DFT results

compound; symmetry; theory; remark; highest-frequency Γ mode without LO–TO splitting [cm^-1]
NaSbO₃; Pm3̄m, No. 221; r2SCAN; without LO-TO splitting; 785
Na3TeF; P63/mmc; r2SCAN; without LO-TO splitting; 360
RbKSiF6; F-43m; r2SCAN; without LO-TO splitting; 728
LiNa₂F₃; C2/m, No. 12; PBEsol; without LO-TO splitting; 399